{"formula": "Ti4C3N", "sg": "Pm-3m", "case": "neutral C vacancy (VC), C-rich", "xc": "r2SCAN meta-GGA", "defect formation energy [eV]": 0.77}
{"formula": "CaMg(AsO4)F", "sg": "C2/c", "case": "interstitial H, in the growth that favours it most", "xc": "r²SCAN with HSE06 band edges", "formation energy at the VBM for charge state +1 [eV]": -2.33, "formation energy at the VBM for charge state 0 [eV]": 2.54, "formation energy at the VBM for charge state -1 [eV]": 6.41}